First-principles data

compound  symmetry  case  theory  remark  result
ZnCdSeTe  P3m1  (0001)-plane biaxial strain: -4.5%  PET-MAD-S 1.6 (machine-learned potential)  -  lowest optical phonon at the zone centre (negative if imaginary) 21.71 cm⁻¹
Ca3Nb2O8  C2/m  -  DFT (PBEsol)  -  lowest optical phonon at the zone centre (negative if imaginary) 38.54 cm⁻¹; mean electronic relative permittivity 3.743; long-wavelength refractive index (mean over directions) 1.935
VSnS3Te  P3m1  -  rVV10  doubtful: it relaxed to a cell whose proportions differ from the given one's by over 8%  lowest optical phonon at the zone centre (negative if imaginary) -91.88 cm⁻¹
Pt2Y2Te  P-6m2  -  PET-OMat-S (machine-learned potential)  -  lowest optical phonon at the zone centre (negative if imaginary) 59.28 cm⁻¹